ordered NbW₀.₅Mo₀.₅ (F4̄3m) | r2SCAN | imaginary part of the interband dielectric function at 3 eV 22 | imaginary part of the interband dielectric function at 5 eV 24
LuAuGe (P6₃mc) | r2SCAN | imaginary part of the interband dielectric function at 0.5 eV 12 | imaginary part of the interband dielectric function at 0.75 eV 16 | imaginary part of the interband dielectric function at 1 eV 13 | imaginary part of the interband dielectric function at 1.25 eV 13 | imaginary part of the interband dielectric function at 1.5 eV 15 | imaginary part of the interband dielectric function at 2 eV 24
Zr₅Ru₆Al (Immm) | r2SCAN | imaginary part of the interband dielectric function at 0.5 eV 23 | imaginary part of the interband dielectric function at 0.75 eV 22 | imaginary part of the interband dielectric function at 1 eV 20 | imaginary part of the interband dielectric function at 1.25 eV 27 | imaginary part of the interband dielectric function at 1.5 eV 30 | imaginary part of the interband dielectric function at 2 eV 21
NiSe2 (P-3m1) | r2SCAN+rVV10 | imaginary part of the interband dielectric function at 3 eV 7.7 | imaginary part of the interband dielectric function at 5 eV 4.7
NiPt5 (P4/mmm) | r2SCAN | imaginary part of the interband dielectric function at 3 eV 12 | imaginary part of the interband dielectric function at 5 eV 4.8
La₈Ge₃AsTe₄ (R3̄m) | r2SCAN+rVV10 | imaginary part of the interband dielectric function at 3 eV 9.1 | imaginary part of the interband dielectric function at 5 eV 9.2
Ni₂ZnB (C2/m) | r2SCAN | imaginary part of the interband dielectric function at 3 eV 11 | imaginary part of the interband dielectric function at 5 eV 8.8
Mg6Ni16Ge7 (Fm-3m) | r2SCAN | imaginary part of the interband dielectric function at 3 eV 9.3 | imaginary part of the interband dielectric function at 5 eV 6.7
La₂Pt₄In₃ (Cmce) | r2SCAN | imaginary part of the interband dielectric function at 3 eV 13 | imaginary part of the interband dielectric function at 5 eV 8.4
SrFe₂Rh₃ (P6/mmm) | r2SCAN | imaginary part of the interband dielectric function at 3 eV 13 | imaginary part of the interband dielectric function at 5 eV 5.3
PtAg₅Zn₆ (Immm) | r2SCAN | imaginary part of the interband dielectric function at 3 eV 8.8 | imaginary part of the interband dielectric function at 5 eV 3.9
BaIn3Bi (I4mm) | r2SCAN+rVV10 | imaginary part of the interband dielectric function at 3 eV 16 | imaginary part of the interband dielectric function at 5 eV 3.8